DFT results

r2SCAN meta-GGA run on amorphous InGaZnO4, O atom (bonded to 3 In and 1 Ga; 3.16 Å from the defect) at interstitial H (charge -1; as a hydroxyl; nearest metals Ga at 2.4 Å, Zn at 2.7 Å, In at 2.7 Å, Ga at 2.9 Å and Ga at 3.0 Å) (remark: such values missed their lab check; a learned potential made the glass; metals trap two of the electrons, and in HSE06 such forms are almost never as stable as charge +1; includes a lasting rearrangement of the glass) finished: quadrupole coupling C_Q of ¹⁷O = 1.71 MHz, field-gradient asymmetry η = 0.66